Li adatom on freestanding pristine 1H-MoS₂ monolayer, biaxially stretched by 4% by RPBE on r²SCAN+rVV10 geometries (remark: the same calculation in r2SCAN+rVV10 missed its lab check) -> adsorption energy at the most stable site, relative to the isolated atom (positive = bound) 2.01 eV, energy at the top of the pass-through barrier, relative to the atom far from the sheet 1.53 eV
amorphous Al2O3, one H2O molecule by transition-state theory on r²SCAN+rVV10 (remark: not checked against measurements; a learned potential made the glass; for the intact gas, which may also react with the glass; may be too low, as a cell with no path isn't counted; uncertain by an order of magnitude or more; a real film may be far more permeable; in some cells the gas reacts beyond the saddle, or a lower path may be missing) -> log10 of the permeability in mol/(m s Pa) (dilute gas, 200 °C, median from one cell) -38.6, log10 of the permeability in mol/(m s Pa) (dilute gas, 400 °C, median from one cell) -32.0
non-polar orthorhombic (Pbcn) HfO2 with In on 12.5% of the cation sites and compensating vacancies on 3.12% of the O sites, stress-free, one quasi-random Hf28In4O62 cell by r²SCAN+rVV10 -> Bader charge of In (average) 1.98 e, Bader charge of Hf (average) 2.73 e, Bader charge of O (average) -1.36 e
the reaction H2* → 2 H* on Al-terminated RuAl(100) precovered with 7.4 Al per nm², 1.07 nm² cell by harmonic transition-state theory on optB88-vdW//rev-vdW-DF2 (remark: the same calculation in rev-vdW-DF2 missed its lab check on clean surfaces' barriers) -> log10 kb (s⁻¹ per site, unit coverages) at 300 °C 7.3, reactive sticking coefficient at 300 °C (log10) -7.1
Dy-doped monoclinic ZrO₂ (P21/c) with Dy on 12.5% of cation sites and charge-compensating vacancies on 3.12% of O sites, stress-free, one quasi-random Zr28Dy4O62 cell by HSE06 on r²SCAN+rVV10 geometries (remark: not checked against measurements; a more distorted form of the stress-free polar phase is lower; 4f levels left out) -> highest occupied energy level vs. that of the polar Pca2_1 polymorph, aligned on the anions -0.05 eV, CBM position referenced to the CBM of the polar Pca21 phase, using anion alignment 0.05 eV
(Al,Ce):HfO₂, tetragonal P42/nmc, 6.25% Al plus 3.12% Ce cation-site substitution with compensating vacancies on 1.56% of O sites, stress-free, one quasi-random Hf29Al2CeO63 cell by hybrid DFT (HSE06) (remark: not checked against measurements; the tetragonal cell is distorted, and is tetragonal only on average) -> mean optical dielectric constant 4.36
fluorinated m-HfO₂(-111) with 18.3 F/nm², ligand transfer F* + GeCl4 → Cl* + GeFCl3, which hands Cl to a top Hf atom (originally bonded to 5 F and 3 O), 1.31 nm² cell by transition-state theory on r²SCAN+rVV10 (remark: this method missed its lab check on barriers; the products lie above the transition state; the starting site has a lower form; the surface is metastable, as it has a lower form) -> log10(rate/s⁻¹) per free site, from the gas at 1 Torr and 150 °C -7.3, log10(rate/s⁻¹) per free site, from the gas at 1 Torr and 250 °C -5.8, log10(rate/s⁻¹) per free site, from the gas at 1 Torr and 350 °C -4.8, log10 of the first-order rate constant in s⁻¹ for reaction of the adsorbed reactant at 150 °C -1.3, log10 of the first-order rate constant in s⁻¹ for reaction of the adsorbed reactant at 250 °C 1.1, log10 of the first-order rate constant in s⁻¹ for reaction of the adsorbed reactant at 350 °C 2.7
SiMe3(OEt) adsorbed on bare α-MoO3(010), coverage 0.77 per nm², intact by RPBE-D3//r²SCAN+rVV10 (remark: not checked against measurements; the gap nearly closes, so it's sensitive to the cell and method; at best metastable, as a reacted form is lower in r2SCAN+rVV10) -> E_ads (negative for stable adsorption) -0.37 eV
H₃O⁺-assisted cleavage of the Ge–O bond by HF in water for the Ge(OH)₂F-OGe(OH)₃ cluster model of GeO₂, 3 further explicit waters, etchant at 1 mol/L, its parts already together, associative path by LC-ωPBE-D3(BJ)/SMD//B3LYP-D4 (remark: this method missed its lab check; the change with temperature is unreliable) -> common logarithm of the transition-state theory (TST) rate per bond per second with 1 molar pre-associated etchant at 80 °C 6.6
reaction H₃PO₄(g) + e⁻ → HOPO₂OH⁻(g) + H(g), parent molecule: phosphoric acid by B2GP-PLYP-D3(BJ)//ωB97X-D3(BJ) (remark: not checked against measurements) -> 0 K thermochemical threshold energy 0.56 eV
4H-SiC [P63mc], interstitial Ir, in its lowest form at each charge by DD-r²SCAN (remark: not checked against measurements) -> (0/-1) CTL above the VBM 2.09 eV, linear pressure coefficient of ε(0/-1) − E_VBM -7 meV/GPa, d[EC − ε(0/-1)]/dP 10 meV/GPa
c-Si, complex of substitutional selenium and oxygen at an interstitial site (Se_Si–Oᵢ), net spin 1 μB at charge +1 and 0 μB at charge 0 by DD-r²SCAN (remark: such values missed their lab check) -> vertical optical emission energy, conduction band to defect, charge +1 before capture 0.21 eV, E_abs for electron photoemission to the conduction band from q = 0 (vertical) 0.25 eV, classical (Franck-Condon) emission energy for radiative hole capture at charge 0 0.90 eV, vertical photoionisation energy for hole release from charge state +1 0.94 eV
InGaZnO₄ (amorphous), In atom (bonded to 5 O; to 6 O without the defect; 3.64 Å from the defect) at interstitial H (charge +1; as a hydroxyl; nearest metals Zn at 2.3 Å, In at 2.5 Å, In at 2.6 Å, Ga at 2.8 Å and Zn at 3.0 Å) by DFT (r2SCAN) (remark: such values missed their lab check, which had only other elements; a learned potential made the glass) -> ¹¹⁵In NMR quadrupolar coupling parameter C_Q 284 MHz, quadrupolar asymmetry 0.26
Al(N(CH3)2)(CH3) adsorbed on Al-terminated Al3Ta(110) by r²SCAN+rVV10//rev-vdW-DF2 (remark: the same calculation in rev-vdW-DF2 missed its lab check) -> ΔEf [Al(s), CH₄(g), NH₃(g), H₂(g) reference] 0.90 eV
one Ca atom on free-standing graphene with a six-atom hole (one ring) whose 6 rim atoms are replaced by O by r²SCAN+rVV10 (remark: this method missed its lab check) -> adsorption energy at the most stable site, relative to the isolated atom (positive = bound) 2.17 eV, energy change on moving one Ca atom from the bulk to its most stable site 0.07 eV, ΔE at the most stable site, relative to an adatom on the defect-free sheet -0.98 eV
the gas-phase oxidative addition Pt(CH3)2(CO)2 + SiH4 → PtH(SiH3)(CH3)2(CO)2 by PW6B95-D3(BJ)//ωB97X-D3(BJ) (remark: the same calculation in ωB97M-V missed its lab check on activation energies) -> activation enthalpy at 298 K relative to the separated reactants on the singlet surface 89.2 kJ/mol
gaseous Ni(NH2)⁺, triplet, cation of: amidonickel by r²SCAN-D4//ωB97X-D3(BJ) (remark: the singlet is spin-contaminated, so the true gap is probably about twice this) -> triplet-to-singlet electronic energy change 0.33 eV
gas-phase dissociative ionization e⁻ + Al(nBu)Cl2 → AlCl2⁺ + nBu + 2 e⁻ by CCSD(T)//ωB97X-D3(BJ) (remark: not checked against measurements) -> 0 K thermochemical threshold energy 11.26 eV
the gas-phase dissociative electron attachment e⁻ + ZrMeF3 → ZrF3 + CH3⁻ by ωB97M-V//ωB97X-D3(BJ) (remark: not checked against measurements) -> 0 K thermochemical threshold energy 3.12 eV
reaction RuO(EtCp)* → RuO* + (EtCp)* on Ru(10-15) by rev-vdW-DF2 (remark: this method puts whole depositions too far uphill) -> reaction energy at infinite separation of the adsorbed species -0.39 eV
isolated neutral Br–W atom pair, lowest electronic state found, relative to the separate atoms by scalar-relativistic ωB97M-V (remark: not checked against measurements; lacks spin-orbit coupling, which matters here) -> interatomic potential energy U(r) at r = 1.8 Å 2.749 eV, interatomic potential energy U(r) at r = 2 Å -1.415 eV, interatomic potential energy U(r) at r = 2.2 Å -3.198 eV
C [Fd-3m], interstitial C next to interstitial H, charge +1, Cs symmetry, local vibrational mode: the 2nd highest of 6 found about its light atoms by RPBE at r²SCAN's lattice -> wave number within the harmonic approximation 1852 1/cm
clean (110) facet of Mo, reaction Si(nPr)(OMe)3 → Si(nPr)(OMe)2* + OMe* (Si(nPr)(OMe)3 = trimethoxy(propyl)silane), 1.12 nm² cell by optB88-vdW//r²SCAN+rVV10 (remark: r2SCAN+rVV10 missed its lab check on barriers; a lower path may exist) -> transition-state level, with the zero of energy at the separated reactants -1.97 eV, maximum barrier from a local minimum on the reaction path 0.04 eV
sinoite (N₂OSi₂), complex of oxygen on the nitrogen site and a silicon vacancy (ON–VSi), charge 0, spin 1/2, about C1 symmetry, nucleus: Si with 1 O at 1.62 Å and 3 N at 1.70 to 1.89 Å, 3.08 Å from the atom with the most spin by hybrid DFT (HSE06) (remark: the isotropic part lacks core polarization) -> ²⁹Si A-tensor principal component of least magnitude -22.3 MHz, intermediate-magnitude principal value of the ²⁹Si hyperfine tensor -23.4 MHz, ²⁹Si principal hyperfine coupling constant of largest magnitude -33.1 MHz
free-standing β-Ga₂O₃ (100) slab (C2/m phase) with 6 cation layers, indexed on a 12.2 × 3.0 × 5.8 Å cell, 2×1 cell, with 1 × (O replaced by 2 F) on each face per 35 Å² cell by r²SCAN+rVV10 (remark: not checked against measurements) -> surface energy (mean of both faces, relative to the crystal and free HF and H2O at 0 K) 0.63 J m-2, energy relative to the bulk β (C2/m) phase and free HF and H2O at 0 K 116.6 meV per cation, oxygen-to-fluorine substitution energy of the bare film per O replaced by 2 F (reactant HF, byproduct H₂O, negative if favorable) -0.562 eV, size of the vacuum-level shift from one face to the other 0.00 eV, IE shift vs. bare film (from bulk Ev, avg. of both faces) 2.23 eV
vacant Si site near the interface between a pseudomorphic Si₀.₅Ge₀.₅ layer and its Si(001) substrate, 2.1 Å into the Si0.5Ge0.5 from interface 1, at a site bonded to 2 Ge + 2 Si by HISS (remark: one site in one model; shallow levels aren't counted; a nearby site is lower; a lower state of another sort isn't counted) -> thermodynamically stable charge state for EF at the Si₀.₅Ge₀.₅ valence band maximum 0.00 e, stable charge state for the Fermi level at the Si₀.₅Ge₀.₅ conduction band minimum -2 e
isolated slab with 8 metal-atom layers built from bulk ferroelectric Pca21 ZrO₂ in the (001) orientation, polar axis c, with 2 H2O taken up on each face per 27 Å² cell, faces named by its polarization as cut by PBEsol on r²SCAN+rVV10 geometries (remark: not checked against measurements; the film left that phase as it relaxed, and what it became depends on the search; sensitive to the arrangement of H) -> vacuum level of the positively polarized surface relative to the negatively polarized surface -0.68 eV
ordered Hf₀.₅Zr₀.₅O₂ [No. 7], copper replacing hafnium (CuHf), net spin 3 μB at charge +2 and 4 μB at charge +1, in a metastable form at charge +1 by hybrid DFT (HSE06) (remark: the same atoms are lower as another defect; one charge is never the lowest (negative U); the host also self-traps holes; such energies were too low in their lab check) -> vertical photoionisation energy for hole release from charge state +2 2.15 eV
HfO₂:(Al,Nb) in the polar Pca2₁ phase, on 6.25% and 6.25% of cation sites respectively, stress-free, one quasi-random Hf28Al2Nb2O64 cell, lowest unconstrained path found for polarization reversal in 32 formula units by DFT-PBEsol (remark: not checked against measurements) -> polarization switching barrier 36.9 meV per formula unit
wz-ZnO with In and compensating vacancies on 4.17% and 2.08% of the cation lattice sites, respectively, stress-free, one quasi-random Zn45In2O48 cell by r²SCAN+rVV10 -> effective coordination number around Zn 4.0, mean bond length at Zn sites 1.967 Å, effective coordination number around In 4.0, mean bond length at In sites 2.065 Å, effective coordination number around O 3.9, mean bond length at O sites 1.970 Å
Rh(cod)Cp adsorbed on Rh(111) precovered with 3.8 NH per nm², 1.57 nm² cell, cod: 1,5-cyclooctadiene by rev-vdW-DF2 -> Bader charge on the adsorbate (net) 0.01 e, ΔΦ_ads -0.24 eV, largest harmonic frequency of the adsorbed species 3155 1/cm
wurtzite GaN [No. 186], ruthenium replacing gallium (RuGa), net spin 1 μB at charge 0 and 2 μB at charge -1, in a metastable form at charge -1 by HSE06 + one-dimensional multiphonon theory (remark: the carrier changes its orbital on the way; such values missed their lab check badly, and real capture can be far faster) -> direct MPE electron capture cross section at 300 K (initial charge 0) 1.3e-17 cm², direct MPE electron capture cross section at 150 K (initial charge 0) 8.4e-18 cm², direct MPE electron capture cross section at 450 K (initial charge 0) 1.8e-17 cm², Cn (300 K, direct multiphonon capture, defect charge q = 0 before capture) 3.4e-10 cm³/s, thermal activation energy of σn near 300 K, electron capture at q = 0 0.02 eV